* a-SiO2 (4.1 OH/nm²), band of the N-C stretch of CH2 bonded to C and N (mixed with the N-C stretch of CH3 bonded to N; one mode per cell) at the reacting site after the step (O)2Hf(NEtMe)2* + H2O → (O)2Hf(NEtMe)(OH)* + HNEtMe (earlier: Hf(NEtMe)4 binds at O-H and loses NEtMe as HNEtMe, then the grafted group loses NEtMe as HNEtMe to another O-H), cell covering 1.5 square nanometres: DFT-PBEsol (remark: such values missed their lab check in r2SCAN+rVV10; one small patch, and a learned potential made the glass; the product may have lower forms) harmonic wavenumber 1158 cm-1
* P diffusion along the Σ3 (112)[1-10] symmetric tilt grain boundary in fcc Ir: DFT-r2SCAN (remark: this method missed its lab check) energy of the substitutional P above the most stable state of P there 0.24 eV, energy of the pair of substitutional P and a vacancy on Ir sites above the most stable state of P there 0.98 eV, energy of the P interstitial or interstitialcy above the most stable state of P there 0.00 eV
* C on Si's site near the interface of SiO2 on the polar faces of 4H-SiC, 1.3 Å into the amorphous SiO2 from interface 2, the C face, (000-1), of 4H-SiC against SiO2, at a site bonded to 4 O, Fermi level at the VBM of 4H-SiC, against graphite and Si: DFT-r2SCAN (remark: one site in one model; includes a wider rearrangement of the stack; involves a charge that breaks a bond of the interface's own; not checked against measurements) formation energy (charge -2) 10.48 eV
* zinc on the hafnium site near the interface of a-HfO2 on a-InGa3Zn2O8, within a-HfO2, 2.5 Å beyond interface 2, first shell of 6 O: DFT-HSE06 (remark: one site in one model; a metastable level; the glass itself may hold the carrier; includes a wider rearrangement of the stack; involves a charge at which the stack's own anions bond to each other; not converged with the cell's size; this method missed its lab check; includes rebonding) vertical level above valence band of amorphous InGa3Zn2O8 (charge +1 to 0) 3.39 eV, relaxation energy after the vertical transition (charge +1 to 0) 2.58 eV, vertical level above valence band of amorphous InGa3Zn2O8 (charge 0 to +1) 0.09 eV, relaxation energy after the vertical transition (charge 0 to +1) 0.72 eV, mass-weighted displacement ΔQ between the charge states (+1/0) 16.7 amu^½ Å
* elemental rhodium in Fm-3m, randomly distributed Mg_Rh substitutional defects, 2.9 defects per 100 lattice sites, static lattice, directionally averaged: PBEsol + Kubo-Greenwood residual resistivity 9.4 μΩ cm, residual resistivity per defect concentration 3.3 μΩ cm per % of sites
* orthorhombic (Pca2_1) Hf0.5Zr0.5O2(001) ferroelectric capacitor with Ti-terminated TiN(111) electrodes at zero bias, 8 cation planes thick, ordered alloy, rock-salt TiN strained to fit the film, abrupt single-domain model, polarization counted from cubic fluorite, with 1 O removed for each outermost cation at its top interface, polarized away from the top interface: LDA on r²SCAN+rVV10 geometries (remark: not checked against measurements; the film became distorted at an interface) out-of-plane electric field in the film (negative if it opposes the polarization) -3.3 MV/cm
* gallium interstitial close to the amorphous HfO2/amorphous InGaZn4O7 interface, 6.8 Å into the amorphous InGaZn4O7 from interface 1, bonded to 5 O at charge +3, Fermi level at the VBM of amorphous InGaZn4O7, against α-Ga: DFT-HSE06 (remark: one site in one model; includes a wider rearrangement of the stack; the defect moves or rebonds away from this site; not converged with the cell's size; a hybrid's energy for a metal is a doubtful reference; not checked against measurements) formation energy (charge +3) -7.88 eV
* V_O + H near the interface of a-Hf0.5Zr0.5O2 on a-SiO2, z = 1.2 Å into amorphous Hf0.5Zr0.5O2, with z = 0 at interface 1: HISS (remark: one site in one model; the passivant doesn't stay bonded at the defect; includes a wider rearrangement of the stack; the same calculation in HSE06 missed its lab check) transition level above valence band of amorphous Hf0.5Zr0.5O2 (+3/+1) 3.65 eV
* hydroxyl-terminated α-Al2O3(0001) (15.3 μ-OH/nm²), band of the O-H stretch of hydrogen-bonded OH bonded to two Al (2 modes per cell) at the reacting site before the step O-H* + (O)2MoF4* → (O)3MoF3* + HF (earlier: MoF6 binds at O-H and loses F as HF, then the grafted group loses F as HF to another O-H), cell covering 1.4 square nanometres: DFT-PBEsol (remark: not checked against measurements) infrared intensity (per cell, field normal to the surface) 64 km/mol
* a Mo vacancy near the interface of amorphous HfO2 on monolayer MoS2, 3.1 Å into the monolayer MoS2 from interface 2, at a site bonded to 6 S: HSE06+D3(BJ) (remark: one site in one model; the carrier is trapped on other atoms nearby; this method missed its lab check) isotropic Mo-95 hyperfine coupling of the atom with the most spin (charge state -3) 33.0 MHz
* amorphous In-Ga-Zn-O (In:Ga:Zn = 10:1:1), In atom (bonded to 5 O; 3.38 Å from the defect) at interstitial H (charge +1; as a hydroxyl; nearest metals In at 2.6 Å, Ga at 2.7 Å, In at 2.7 Å, In at 3.3 Å and In at 3.4 Å): LAK on r²SCAN geometries (remark: such values missed their lab check, which had only other elements; a learned potential made the glass; includes a lasting rearrangement of the glass) quadrupole coupling C_Q of ¹¹⁵In 190 MHz
* Si2H6 on (010)-oriented NiSi with a mixed Ni/Si terminating layer (crystal axes chosen so that b < a < c): detailed balance with unit sticking on RPBE//rev-vdW-DF2 (remark: the same calculation in rev-vdW-DF2 missed its lab check on binding energies; an adsorbate has partly split) log10 of the desorption rate constant in s⁻¹ (200 °C) 12.3, log10 of the desorption rate constant in s⁻¹ (300 °C) 13.2, log10 of the desorption rate constant in s⁻¹ (400 °C) 13.8
* cubic boron nitride, substitutional magnesium impurity at the boron site neighboring a substitutional magnesium impurity at the boron site, charge -1, spin 1/2, about C2v symmetry, nucleus: N with 2 B at 1.46 Å and 2 Mg at 1.86 Å, with the most spin: DFT-HSE06 principal ¹⁴N hyperfine value (smallest in size) -11.1 MHz, principal ¹⁴N hyperfine value (middle in size) -11.5 MHz, principal ¹⁴N hyperfine value (largest in size) 80.4 MHz, core-polarization part of the isotropic ¹⁴N hyperfine coupling -30.2 MHz
* 2H-moly disulfide, substitutional rhenium impurity at the molybdenum site, net magnetization 0 μB (q = +1), 1 μB (q = 0): DD-r²SCAN + one-dimensional multiphonon theory with HSE06 coupling (remark: the carrier changes its orbital on the way; other routes probably dominate; such values missed their lab check badly, and real capture can be far faster) direct multiphonon capture cross-section at 300 K (hole capture at charge 0) 3.5e-22 cm²
* a-InGaO (In:Ga = 1:5), Ga atom (bonded to 6 O; 2.53 Å from the defect) at interstitial H (charge +1; as a hydroxyl; nearest metals Ga at 2.3 Å, In at 2.4 Å, Ga at 2.5 Å, In at 2.7 Å and Ga at 2.8 Å): DFT-r2SCAN (remark: not checked against measurements; a learned potential made the glass; without the cell's charged background, about 0.2 eV higher per unit of positive charge; with the core hole its sign may differ) initial-state Ga 1s binding-energy shift (relative to its element's mean in the defect-free film) -0.24 eV, initial-state Ga 1s binding-energy shift (relative to the same atom without the defect) 0.44 eV
* columbium in Im-3m, vacancy-trapped chlorine, relative to the vacancy-free host, Cl adjacent to 5 Nb, HCl as Cl source and H2 as by-product: PBEsol on rescaled r²SCAN geometries (remark: not checked against measurements) solution energy (without zero-point energy) 1.83 eV, solution energy (with zero-point energy from r2SCAN) 1.82 eV
* an extra S atom in amorphous TiN, mean over cells, without zero-point energy: DFT-r2SCAN (remark: not checked against measurements; an unconverged hop may be higher; one hop may have a higher saddle; for H in metallic glasses such barriers are mostly above the measured ones; a learned potential made the glass) activation energy of permeation (per atom, from triplet S2 gas) 1.82 eV
* amorphous In-Ga-Zn oxide (In:Ga:Zn = 2:1:1), metal with a share of the trapped electrons at an O vacancy (charge 0): LAK on r²SCAN geometries (remark: such values missed their lab check, which had only other elements; a learned potential made the glass; some sites may ionize in a larger cell; some sites include a lasting rearrangement of the glass) size of the quadrupole coupling C_Q of ¹¹⁵In (mean over 35 sites where that is In) 243 MHz, size of the quadrupole coupling C_Q of ¹¹⁵In (lowest of 35 sites where that is In) 124 MHz, size of the quadrupole coupling C_Q of ¹¹⁵In (highest of 35 sites where that is In) 412 MHz, scatter (1σ) of the size of the quadrupole coupling C_Q of ¹¹⁵In (over 35 sites where that is In) 79 MHz, size of the quadrupole coupling C_Q of ¹¹⁵In (mean over the 20 sites where it's bonded to 4 O) 244 MHz
* Al(CH3)2Cl* dissociation to Al(CH3)2* + Cl* on the Al/Sc termination of Al3Sc(111), Cp-precovered at 3.0 nm⁻², 2.03 nm² of surface per periodic cell: harmonic transition-state theory on RPBE//rev-vdW-DF2 (remark: the saddle has no imaginary mode on a rigid slab; the surface itself rearranges; may include a further rebuilding of the surface; may be too fast, as any rise to the separated fragments isn't counted) log10 of the reaction probability per collision from the gas (300 °C, if the layer doesn't block it) -13.7
* vanadium aluminium carbide in P6_3/mmc, osmium interstitial: RPBE on r²SCAN geometries (remark: not checked against measurements) solution energy (against bulk Os) 3.21 eV
* heavily Cd-doped 4H-SiC (P6_3mc) with 2.78% substitution on the Si sublattice (1.3×10²¹ cm⁻³), ordered neutral h-site dopants, 4 C neighbors, undoped-host lattice (r2SCAN), site sym. 3m, w/o SOC: TASK on r²SCAN geometries (remark: not checked against measurements; another form is close in energy, and other methods may prefer it; the valence band edge is ill-defined) theoretical mean energy of the lowest minority-spin impurity band in the gap (above the valence band edge) 0.13 eV, theoretical bottom of the lowest minority-spin impurity band in the gap (above the valence band edge) -0.18 eV, theoretical top of the lowest minority-spin impurity band in the gap (above the valence band edge) 0.37 eV, filling of the lowest minority-spin impurity band in the gap 98 %, share on Cd of the lowest minority-spin impurity band in the gap 19 %, share on Cd's neighbors of the lowest minority-spin impurity band in the gap 38 %
* diamond cubic elemental silicon in Fd-3m, substitutional nitrogen atom neighboring a substitutional germanium atom, net magnetization 1 μB (q = 0), 0 μB (q = -1): DFT-HSE06 (remark: such values missed their lab check) emission width at 0 K (hole capture at charge -1) 0.18 eV
* ZnTe:Br (F-43m, N_Br = 2.8×10²⁰ cm⁻³, 1.56% of Te sites), periodic doping, neutral charge state, lattice vectors held at pristine r2SCAN+rVV10 values, SOC off: TASK on r²SCAN geometries (remark: not checked against measurements; the sampled k-points may miss some valleys) Fermi level above the conduction band edge (undoped host with as many electrons in jellium) 0.389 eV
* a-GaZnO (Ga:Zn = 1:1), O atom (bonded to 2 Ga and 1 Zn at 1.81 to 1.98 Å), undefected host, quenched structure no. 7: r²SCAN with semicore states (remark: such values missed their lab check; a learned potential made the glass) quadrupole coupling C_Q of ¹⁷O -4.55 MHz